First-principles data

Formula, Space group, Case, Theory, Remark, Result
bare amorphous InGaZnO4 substrate, -, "Si atom (bonded to H and 3 N, and to O of the surface) of intact adsorbed SiH(NMe2)3, adsorption density 0.86 nm⁻²", r2SCAN+rVV10, "one small patch, and a learned potential made the glass; at best metastable, as a reacted form is lower; a bond of the surface opens", d_Si-H 1.52 angstrom; Si-N bond length (min) 1.73 angstrom; length of the longest silicon–nitrogen bond 1.98 angstrom; d(Si–O_surf) 1.70 angstrom; vertical distance above the highest heavy atom of the adsorbate-free surface 0.9 angstrom
a-SiO2 with an OH site density of 4.1 sites/nm², -, "reaction C2F3O2* + H* → CF3COOH at a full inhibitor layer of CF3COOH (bound by CF3COOH + OH* → C2O2F3* + H2O; 3.4 per nm²), slab cell with a surface area of 1.45 nm²", transition-state theory on r2SCAN+rVV10, this method missed its lab check on layers' densities and losses; one patch of a glass that a learned potential made; the adsorbed product is no minimum; the slab has a lower form, "Arrhenius activation energy of the gaseous product's desorption step, 250 °C 0.63 eV; log10(ν_des / s⁻¹) of the gaseous product at 250 °C 17.2; 250 °C desorption rate constant of the gaseous product, as log10(k/s⁻¹) 11.1"
monoclinic HfO2, P21/c, "N on O's site next to Si on Hf's site, in its lowest form at each charge", hybrid DFT (HSE06), not checked against measurements, "defect relaxation volume in charge state -1 at E_F = E_VBM 2.6 Å3; relaxation volume of the defect with charge -1, electron chemical potential at the CBM 2.5 Å3; rate of change of the formation energy with equibiaxial tensile strain in (001), charge -1, Fermi level at the top of the valence band 72 meV/%; slope of defect formation energy vs. tensile strain, uniaxial stress along [100], charge -1, Fermi level at the valence band edge -11 meV/%"
wurtzite ZnO, P6_3mc, "nitrogen in an interstitial position (N_{i}), charge +1, spin 1, about Cs symmetry, nucleus: Zn with 4 O at 1.92 to 2.13 Å, 2.85 Å from the atom with the most spin", hybrid DFT (HSE06), the isotropic part lacks core polarization, smallest-magnitude principal value of the ⁶⁷Zn hyperfine tensor 1.51 MHz; principal component of A(⁶⁷Zn) with the second-largest absolute value 1.82 MHz; ⁶⁷Zn A-tensor principal value (largest by magnitude) 4.60 MHz
SiMe4 adsorbed on bare Ru(0001), -, associative (non-dissociative) adsorption at 0.99 nm⁻², r2SCAN+rVV10, -, "Bader charge on the adsorbate (net, positive for electron loss) 0.01 e; work function change upon adsorption -0.95 eV"